Simulation summary

With vdW-DF-cx, we obtain for a Se-on-Cu substitution (site 2 of 2) in orthorhombic Ba1 Cu3 O4 [Cmmm, No. 65] (1 of 12 replaced) a net spin moment of the cell of 0.910 μB and a largest spin moment on one atom of 0.372 μB.
Calculations on LaInAl [P-6m2] with PBEsol yield a lattice constant a of 4.761 Å and a lattice constant c of 3.855 Å.
With PBEsol, we obtain for a neutral vacancy on the Si sublattice (site 3 of 3) in tetragonal La2 Ni3 Si4 Zn1 [P4̄m2, No. 115] (30-atom cell, chemical potentials of the pure elements) a defect formation energy of 2.84 eV.
With r2SCAN, we obtain for the (112̄0) face of trigonal ordered In₀.₂₅Al₀.₇₅As₀.₅Sb₀.₅ [P3m1, No. 156] (slab thickness = 4.2 Å) an electron affinity of 3.68 eV.